Calculated properties

PBEsol run on PrFe2C2 [I4/mmm] finished: ρ = 8.141 g/cm³, average nearest-neighbour interatomic distance = 2.103 Å, lattice parameter a = 3.399 Å, c = 9.770 Å, average Pr-site bond length (22 nearest neighbors) = 3.045 Å
HSE06 run on W2PbSrSe8 [I-4] finished: ρ = 5.985 g/cm³, average nearest-neighbour interatomic distance = 2.449 Å, lattice parameter a = 6.503 Å, c = 16.98 Å, mean first-shell distance at the Se site = 2.313 Å
r²SCAN run on Ni4IrW [F-43m], -1% biaxial strain in the (001) plane finished: ρ = 14.68 g/cm³, average nearest-neighbour interatomic distance = 2.421 Å, shortest Ni nearest-neighbour distance = 2.288 Å, distance from nickel to the furthest atom in its first coordination sphere = 2.312 Å, strain perpendicular to the (001) plane = 0.886 %
PBEsol run on Nb3TiHf2C2 [P3m1] finished: ρ = 9.464 g/cm³, average nearest-neighbour interatomic distance = 2.390 Å, lattice parameter a = 3.088 Å, c = 15.04 Å, average Nb-site bond length (3 nearest neighbors) = 2.175 Å
r²SCAN run on NiCa4S6 [R-3c] finished: ρ = 2.951 g/cm³, average nearest-neighbour interatomic distance = 2.521 Å, lattice parameter a = 10.92 Å, c = 13.44 Å, mean first-shell distance at the S site = 2.354 Å
r²SCAN run on Cu4Al3 [I4/mmm] finished: ρ = 6.213 g/cm³, average nearest-neighbour interatomic distance = 2.518 Å, lattice parameter a = 3.101 Å, c = 18.63 Å, mean first-shell distance at the Al site = 2.711 Å [experiment: Cu4Al3 (ζ): density = 5.6 g/cm³]
r2SCAN+rVV10 run on CdTe [I4/mmm] finished: ρ = 6.254 g/cm³, average nearest-neighbour interatomic distance = 2.915 Å, lattice parameter a = 4.137 Å, c = 14.90 Å, average Cd-site bond length (6 nearest neighbors) = 3.100 Å [experiment: CdTe (phase not stated): density = 5.87 g/cm³ (4 K)]
PBEsol run on FeCo7 [Imm2] finished: ρ = 9.284 g/cm³, average nearest-neighbour interatomic distance = 2.438 Å, lattice parameter a = 2.462 Å, unit-cell edge length b = 16.01 Å, c = 4.250 Å, average Fe-site bond length (12 nearest neighbors) = 2.466 Å
HSE06 run on Zn2Be2MgS5 [R3m], R3m order with 30% unlike pairs finished: ρ = 3.056 g/cm³, average nearest-neighbour interatomic distance = 2.218 Å, lattice parameter a = 3.697 Å, c = 91.81 Å
r²SCAN run on Sn2BiScSr2O9 [Cmmm] finished: ρ = 6.671 g/cm³, average nearest-neighbour interatomic distance = 2.163 Å, lattice parameter a = 5.738 Å, unit-cell edge length b = 17.24 Å, c = 4.078 Å, average Sr-site bond length (12 nearest neighbors) = 2.902 Å
r²SCAN run on GeC [P-4m2] finished: ρ = 5.623 g/cm³, average nearest-neighbour interatomic distance = 1.907 Å, lattice parameter a = 3.217 Å, c = 9.661 Å, average Ge-site bond length (2 nearest neighbors) = 1.964 Å
PBEsol run on Al4Ru5Ti3 [Pmm2] finished: ρ = 7.510 g/cm³, average nearest-neighbour interatomic distance = 2.563 Å, lattice parameter a = 3.101 Å, unit-cell edge length b = 4.207 Å, c = 12.83 Å, mean first-shell distance at the Ru site = 2.757 Å
PBEsol run on cubic TaNaO3 finished: ρ = 6.812 g/cm³, average nearest-neighbour interatomic distance = 2.136 Å, lattice parameter a = 3.945 Å, average Ta-site bond length (6 nearest neighbors) = 1.973 Å [experiment: a = 3.89 Å (E2_1 (perovskite type)); TaNaO3 (Pnma): density = 7.127 g/cm³ (single crystal)]
HSE06 run on AsInPbCl6 [P312] finished: ρ = 3.416 g/cm³, average nearest-neighbour interatomic distance = 2.630 Å, lattice parameter a = 7.071 Å, c = 6.844 Å, average As-site bond length (6 nearest neighbors) = 2.504 Å
r2SCAN+rVV10 run on SnVS3Se [Pm] finished: ρ = 4.443 g/cm³, average nearest-neighbour interatomic distance = 2.451 Å, lattice parameter a = 5.804 Å, unit-cell edge length b = 3.502 Å, c = 6.341 Å, conventional unit-cell parameter β = 90.21 deg
HSE06+D3 run on CTe2 [Pbcn] finished: ρ = 3.826 g/cm³, lattice parameter a = 6.614 Å, unit-cell edge length b = 8.592 Å, c = 8.162 Å
r²SCAN run on Zr4C2PO [R-3m] finished: ρ = 6.387 g/cm³, average nearest-neighbour interatomic distance = 2.368 Å, lattice parameter a = 3.384 Å, c = 34.27 Å, average P-site bond length (6 nearest neighbors) = 2.631 Å
r²SCAN run on Co3Pt2Si4 [P3m1] finished: ρ = 9.222 g/cm³, average nearest-neighbour interatomic distance = 2.319 Å, lattice parameter a = 3.693 Å, c = 10.36 Å, mean first-shell distance at the Co site = 2.366 Å
r²SCAN run on AuPd5C2 [C2] finished: ρ = 11.54 g/cm³, average nearest-neighbour interatomic distance = 2.068 Å, lattice parameter a = 9.041 Å, unit-cell edge length b = 5.060 Å, c = 5.557 Å, conventional unit-cell parameter β = 121.5 deg
r²SCAN run on ZnMo2O4 [Fd-3m], +0.75% uniaxial strain along [110] finished: ρ = 6.856 g/cm³, average nearest-neighbour interatomic distance = 1.949 Å, shortest O nearest-neighbour distance = 1.881 Å, distance from oxygen to the furthest atom in its first coordination sphere = 2.116 Å, avg. transverse strain ε_T = -0.330 %
PBEsol run on MnCu6O8 [Fm-3m] finished: ρ = 6.526 g/cm³, average nearest-neighbour interatomic distance = 1.994 Å, lattice parameter a = 8.312 Å, average Cu-site bond length (6 nearest neighbors) = 2.083 Å
PBEsol run on HgZnSSe [P3m1] finished: ρ = 6.549 g/cm³, average nearest-neighbour interatomic distance = 2.409 Å, lattice parameter a = 4.064 Å, c = 6.684 Å, average Zn-site bond length (4 nearest neighbors) = 2.432 Å
HSE06+D3 run on LaSiTe3 [P-31m] finished: ρ = 4.900 g/cm³, average nearest-neighbour interatomic distance = 2.623 Å, lattice parameter a = 7.571 Å, c = 7.506 Å, average La-site bond length (6 nearest neighbors) = 3.251 Å
PBEsol run on VMo3O8 [Pmm2] finished: ρ = 3.681 g/cm³, average nearest-neighbour interatomic distance = 1.855 Å, lattice parameter a = 3.965 Å, unit-cell edge length b = 5.992 Å, c = 8.864 Å, average Mo-site bond length (5 nearest neighbors) = 1.936 Å